Simulation summary

formula, system, theory, remark, In 1s BE shift (initial state only) vs. mean In BE of the defect-free film [eV], "In 1s binding energy shift in the initial-state approximation, relative to the same atom without the defect [eV]"
amorphous InGaZnO_x (In/Ga/Zn molar ratio 3/2/1), "In atom (with a share of the trapped electrons; neighbours O at 2.10, 2.16, 2.22 and 2.31 Å; nearest metal In at 2.82 Å; 5.3 Å from the defect) at interstitial H (charge -1; as a hydroxyl; nearest metals In at 2.6 Å, In at 2.7 Å, In at 2.9 Å, In at 2.9 Å and Ga at 3.2 Å)", r²SCAN, "not checked against measurements; a learned potential made the glass; it may ionize in a larger cell; metals trap two of the electrons, and in HSE06 such forms are almost never as stable as charge +1; without the cell's charged background, about 0.2 eV higher per unit of positive charge; with the core hole its sign may differ", -0.01, -0.36
amorphous InGaZnO_x (In/Ga/Zn molar ratio 1/3/2), "In atom (bonded to 6 O; 3.87 Å from the defect) at an O vacancy holding two H (charge +2; as one H on metal and a hydroxyl; the missing O was bonded to 1 Ga and 3 Zn; nearest metals Ga at 1.7 Å, Zn at 2.1 Å, Zn at 2.2 Å, Zn at 2.7 Å and Ga at 3.0 Å)", r²SCAN, "not checked against measurements; a learned potential made the glass; includes a lasting rearrangement of the glass; without the cell's charged background, about 0.2 eV higher per unit of positive charge; with the core hole its sign may differ", -0.11, 0.20
amorphous In-Ga-Zn oxide (In:Ga:Zn = 5:1:6), "In atom (with a share of the trapped electrons; neighbours O at 2.08, 2.16, 2.27 and 2.30 Å; nearest metal Ga at 2.85 Å; 1.77 Å from the defect) at an O vacancy (charge 0; the missing O was bonded to 1 In, 1 Ga and 2 Zn; nearest metals Ga at 1.7 Å, In at 1.8 Å, Zn at 1.9 Å, Zn at 2.8 Å and Zn at 2.9 Å)", r²SCAN, not checked against measurements; a learned potential made the glass; with the core hole its sign may differ, -0.13, 0.22
amorphous InGaZnO4, "In atom (bonded to 6 O; 3.68 Å from the defect) at interstitial H (charge -1; as a hydroxyl; nearest metals Zn at 2.4 Å, Zn at 2.5 Å, Ga at 2.5 Å, Ga at 2.5 Å and In at 2.8 Å)", r²SCAN, "not checked against measurements; a learned potential made the glass; metals trap two of the electrons, and in HSE06 such forms are almost never as stable as charge +1; without the cell's charged background, about 0.2 eV higher per unit of positive charge; with the core hole its sign may differ", 0.16, -0.03
amorphous InGaZnO_x (In/Ga/Zn molar ratio 2/1/1), "In atom (bonded to 5 O; to 6 O without the defect; 2.28 Å from the defect) at an O vacancy (charge +2; the missing O was bonded to 1 In, 1 Ga and 1 Zn; nearest metals Ga at 2.1 Å, Zn at 2.1 Å, In at 2.3 Å, In at 3.7 Å and In at 3.8 Å)", r²SCAN, "not checked against measurements; a learned potential made the glass; without the cell's charged background, about 0.2 eV higher per unit of positive charge; with the core hole its sign may differ", 0.36, 0.87
amorphous InGaZnO_x (In/Ga/Zn molar ratio 2/1/2), "In atom (bonded to 5 O and 1 H; to 6 O without the defect; 2.31 Å from the defect) at an O vacancy holding one H (charge -1; as H on metal; the missing O was bonded to 2 In, 1 Ga and 1 Zn; nearest metals Zn at 1.9 Å, In at 2.0 Å, In at 2.5 Å, Ga at 2.6 Å and Zn at 3.2 Å)", r²SCAN, "not checked against measurements; a learned potential made the glass; metals trap two of the electrons, and in HSE06 such forms are almost never as stable as charge +1; without the cell's charged background, about 0.2 eV higher per unit of positive charge; with the core hole its sign may differ", 0.04, 0.32
amorphous InGaZnO_x (In/Ga/Zn molar ratio 2/2/1), "In atom (bonded to 7 O; to 6 O without the defect; 2.75 Å from the defect) at interstitial H (charge +1; as a hydroxyl; nearest metals In at 2.5 Å, In at 2.7 Å, In at 2.7 Å, In at 2.7 Å and Zn at 2.7 Å)", r²SCAN, "not checked against measurements; a learned potential made the glass; includes a lasting rearrangement of the glass; without the cell's charged background, about 0.2 eV higher per unit of positive charge; with the core hole its sign may differ", -0.06, 0.17
In-Ga-O in the amorphous phase (In:Ga at. ratio 1:1), "In atom (bonded to 5 O; 2.92 Å from the defect) at an O vacancy (charge 0; the missing O was bonded to 1 In and 2 Ga; nearest metals Ga at 1.7 Å, Ga at 1.7 Å, In at 2.5 Å, In at 2.9 Å and Ga at 3.2 Å)", r²SCAN, not checked against measurements; a learned potential made the glass; with the core hole its sign may differ, 0.24, -0.03